We ran r2SCAN+rVV10 on HNMe2 adsorbed on fluorinated wurtzite ZnO(0001), with 5.6 bridging F per nm² (not dissociated, surface concentration 0.92E14 cm-2) (remark: the slab has an unscreened polarization field; a bond of the surface opens) and found that its substrate deformation energy E_def,sub is 0.82 eV, its E_def(adsorbate) is 0.04 eV, its adsorbate-surface interaction energy E_int at the adsorbed geometry is -2.54 eV and its adsorption energy contribution from nonlocal vdW correlation is -0.29 eV.
We ran r2SCAN+rVV10 on ZnEt2 adsorbed on GaN(0001), with three F for every four top Ga atoms (coverage 0.95 per nm², intact) (remark: the slab has an unscreened polarization field; at best metastable, as a reacted form is lower in r2SCAN+rVV10; a bond of the surface opens) and found that its substrate deformation energy E_def,sub is 1.98 eV, its E_def(adsorbate) is 1.82 eV, its adsorbate-surface interaction energy E_int at the adsorbed geometry is -6.31 eV and its adsorption energy contribution from nonlocal vdW correlation is -0.61 eV.